First-principles data

compound, space group, case, functional, remark, result
the aqueous reaction H2O2 + InCl2(AsH2)(H2O) → H2O + InCl2(OAsH2)(H2O), -, "undissociated molecules at 1 mol/L in pure water, no explicit solvent", DLPNO-CCSD(T)/CBS//B3LYP-D4 plus ωB97M-V/SMD solvation, checked against only a few measurements, G(products) − G(reactants) at 25 °C -270.3 kJ/mol
orthorhombic ZrAl, "Cmcm, no. 63", stoichiometric crystal, RPBE + transition-state theory with r2SCAN vibrations, the same calculation in r2SCAN missed its lab check on diffusion in compounds; a lower path may exist, "diffusion activation energy Q of Al along [010] for net transport, not tracer diffusion, at 300 °C 4.03 eV; log₁₀ of the b-axis Al diffusivity for net mass transport (not the tracer diffusivity) in cm²/s at 100 °C -53.7; log₁₀ of the b-axis Al diffusivity for net mass transport (not the tracer diffusivity) in cm²/s at 300 °C -34.7; log₁₀ of the b-axis Al diffusivity for net mass transport (not the tracer diffusivity) in cm²/s at 400 °C -29.5"
gas-phase dissociative electron attachment e⁻ + IrCp(NH3) → IrCp⁻ + NH3, -, -, B2GP-PLYP-D3(BJ)//ωB97X-D3(BJ), not checked against measurements, thermodynamic threshold energy at 0 K 0.51 eV
Ti–ring bond cleavage on Al-terminated Al3Ti(110) (Ti(cyclo[CCHCHCHCH])* → Ti* + cyclo[CCHCHCHCH]*), -, -, r2SCAN+rVV10//rev-vdW-DF2, the same calculation in rev-vdW-DF2 missed its lab check, Ea from the adsorbed reactant 2.10 eV
4H-SiC, -, "complex of Mg on the Si site and a native C interstitial, 4H polytype, charge -2, Cs symmetry, local vibrational mode: the 3rd highest of 3, in a phonon gap", DFT (r2SCAN), "its lab check passed, but had no case like this", change in harmonic wavenumber when the defect's carbon-12 atom is replaced by carbon-13 -3.7 cm⁻¹
amorphous SiO2 with 4.1 OH per nm², -, "reaction O-H* + Ru(EtCp)(NC4H4) → O-Ru(EtCp)* + pyrrole (Ru(EtCp)(NC4H4) = (ethylcyclopentadienyl)(pyrrolyl)ruthenium), 1.45 nm² cell", rev-vdW-DF2//r2SCAN+rVV10, r2SCAN+rVV10 missed its lab check on barriers; a lower path may exist; one patch of a glass that a learned potential made; the slab has a lower form, surface reaction barrier starting from the adsorbed state 1.03 eV; saddle-point energy relative to the isolated reactants -0.41 eV
ZnO, -, "H in an interstitial position, in its lowest form at each charge", hybrid DFT (HSE06), not checked against measurements, "relaxation volume in charge state +1 with the Fermi level at the valence band maximum 9.3 Å^3; relaxation volume ΔV_rel of the +1 charge state, Fermi energy at the conduction band edge 11.9 Å^3; formation energy shift per percent of tensile biaxial (001) strain, q = +1, at EF = EV -92 meV/%; strain derivative of the defect formation energy under uniaxial tension along [100], charge state +1, Fermi level at the VBM -26 meV/%"
gaseous CoF(CO)⁻, -, "doublet, anion of: carbonylfluorocobalt", ωB97X-D3(BJ), -, zero-point vibrational energy 0.266 eV; lowest harmonic vibrational wavenumber 108 cm⁻¹; highest normal-mode frequency (harmonic) 1937 cm⁻¹
Ti(OEt)4 adsorbed on bare C54-TiSi2(001), -, "coverage 0.64 per nm², intact", optB88-vdW, "the thin slab distorts; the surface is metastable, as it has a lower form", "shortest interfacial O-Ti bond, adsorbate O to substrate Ti 1.95 angstrom"
gas-phase reaction CH3CHNH → CH2CHNH + H, -, -, a collision-limit estimate on ωB97M(2)//PBE0-D3(BJ) with Lindemann falloff, not checked against measurements, "log k upper limit (base 10, k in s⁻¹) at 300 °C and 100 Pa N2 -18.8"
amorphous indium gallium zinc oxide with an atomic ratio of In:Ga:Zn = 3:2:1, -, "O atom (bonded to 2 In, 1 Ga and 1 Zn at 1.82 to 2.34 Å), defect-free, quenched sample 1", LAK on r2SCAN geometries, such values missed their lab check; a learned potential made the glass, ¹⁷O quadrupolar coupling constant C_Q -2.84 MHz
non-crystalline InGaZnO4 with 6.9 surface OH groups per square nanometer, -, "(dimethylamino)trimethylsilane adsorbed, 1.16 nm² cell", r2SCAN+rVV10, one patch of a glass that a learned potential made; the slab has a lower form, "shortest adsorbate–surface N–H distance (N of the adsorbate, H of the surface) 1.63 angstrom; net QTAIM (Bader) charge of the adsorbed species 0.09 e"
the reaction Ru(cyclo[C(CHCH3)CHCHCHCHCH])(CH2CHCHCH2)* → Ru(CH2CHCHCH2)* + cyclo[C(CHCH3)CHCHCHCHCH]* on Ru(0001), -, -, harmonic transition-state theory on RPBE//rev-vdW-DF2, "the saddle has no imaginary mode on a rigid slab; the barrier may be too low, as DFT didn't follow the whole path", "log10 of the forward rate constant in s⁻¹ at 200 °C 9.2; log10 of the forward rate constant in s⁻¹ at 300 °C 9.9; log10 of the forward rate constant in s⁻¹ at 400 °C 10.4; log₁₀(k_−1/s⁻¹), reverse step, per site with θ = 1 for each reacting adsorbate, T = 300 °C 3.8"
Mn solute at the Σ19(116)[1-10] symmetric tilt GB in bcc Mo, -, "substituting for Mo, 1.63 solute atoms per nm²", r2SCAN + Landauer transport, this method missed its lab check on pure metals' clean boundaries; what a magnetic solute adds depends strongly on the functional; the functionals differ on the solute's moment; may not be converged, specific resistance for spin-up electrons 1.63 fΩ m²; spin-down RA product 1.65 fΩ m²
gaseous RuOBr, -, name: bromooxoruthenium, PBE0-D3(BJ)//ωB97X-D3(BJ), not checked against measurements; a ground state's spin is unsure; lacks the spin-orbit correction, VIE 9.48 eV
gas-phase ion-pair dissociation e⁻ + SnF3(NH2) → SnF2(NH2)⁺ + F⁻ + e⁻, -, -, CCSD(T)//ωB97X-D3(BJ), not checked against measurements; a structure keeps a stray imaginary mode, thermodynamic threshold energy at 0 K 10.19 eV
pristine (010) facet of Pnma NiSi (smallest lattice constant b), -, "surface Ni atom (bonded to 4 Si, and to Cl of the adsorbate; 0.2 Å above the adsorbate-free surface's top heavy atom) beside reacted SiMe2Cl2 (split into C2H6ClSi (on Ni and Si) and Cl (on Si)), coverage 0.89 per nm²", PBEsol ΔSCF on r2SCAN+rVV10 geometries, "its lab check passed, but had no case like this; the thin slab distorts; the surface is metastable, as it has a lower form; its calibration, in a metal, may not carry over; other products may be lower", "Ni 2p3/2 core-level binding energy (CLBE, Fermi-level reference, aligned to one measured peak) 852.79 eV"
beta-Si3N4, -, "complex of Ge on the Si site and O on the N site, charge 0, spin 1/2, on the N site with 3 Si at a mean 1.73 Å, about Cs symmetry, nucleus: N with 2 Si at 1.72 Å and 1 Ge at 1.84 Å, 1.84 Å from the atom with the most spin", r2SCAN on HSE06 geometries, this charge is never the stable one, ¹⁴N nuclear quadrupole coupling constant -1.92 MHz; spin-up minus spin-down electron count in the atom's Voronoi cell 0.139 electrons
gaseous C2F⁺, -, "triplet, cation of: fluoroethynyl radical", PBE0-D3(BJ)//ωB97X-D3(BJ), "the singlet is spin-contaminated, so the true gap is probably about twice this", singlet–triplet electronic energy gap (ES − ET) 0.33 eV
glassy In2O3, -, "O atom (of a hydroxyl; neighbours In at 2.22 Å (which has 4 O), In at 2.28 Å (5 O), In at 2.47 Å (6 O); H at 0.980 Å; 0.98 Å from the defect) at an O vacancy holding two H (charge +2; as one H on metal and a hydroxyl; the missing O was bonded to 4 In; nearest metals In at 2.0 Å, In at 2.1 Å, In at 2.7 Å, In at 2.8 Å and In at 3.8 Å)", r2SCAN ΔSCF, "a learned potential made the glass; without the cell's charged background, about 0.2 eV higher per unit of positive charge", XPS chemical shift ΔEb of the O 1s level relative to its mean in the defect-free film 1.77 eV
Co-doped Σ13 (431)[-111] symmetric tilt GB in fcc Cu, -, "substituting for Cu, 3.07 solute atoms per nm²", DFT (PBEsol), -, Co solute magnetic moment 1.49 μB
aqueous equilibrium C10H14N2O8²⁻ ⇌ C10H13N2O8³⁻ + H⁺, -, "ligand, in any protonation state: ethylenediaminetetraacetate", ωB97M-V/C-PCM//B3LYP-D4 with no outer waters and a literature proton hydration energy, the same calculation in ωB97M-V/SMD missed its lab check, acid dissociation constant (pKa) at 25 °C 13.5
non-crystalline Al2O3 with 7.2 surface OH groups per square nanometer, -, "reaction [C6H6N]* + Mo(PhEt)2 → [C6H6N]Mo(PhEt)* + PhEt (Mo(PhEt)2 = bis(ethylbenzene)molybdenum) at a full inhibitor layer of aniline (bound by aniline + OH* → C6H6N* + H2O; 4.5 per nm²), 1.11 nm² cell", rev-vdW-DF2//r2SCAN+rVV10, "not checked against measurements; crowded by its periodic images; from a constrained structure, not a true saddle; one patch of a glass that a learned potential made; the slab has a lower form", surface reaction barrier starting from the adsorbed state 4.33 eV
bare monoclinic-phase HfO2 (-111) substrate, -, "surface Hf atom (bonded to 6 O, and to N of the adsorbate; 0.8 Å below the adsorbate-free surface's top heavy atom; one of 2 alike) beside intact adsorbed Hf(NEtMe)4, coverage 0.76 per nm²", r2SCAN+rVV10, -, shortest Hf–O bond length 2.06 angstrom; maximum bond distance r_max(Hf–O) 2.33 angstrom; Hf–N bond length to the adsorbate 2.30 angstrom